First-principles data

When gadolinium at the indium position (Gd<sub>In</sub>) in indium gallium zinc oxide in R3m (ordered host, defect in charge state 0) is calculated with r²SCAN, the Gd off-centering distance d<sub>off</sub> is 0.17 angstrom.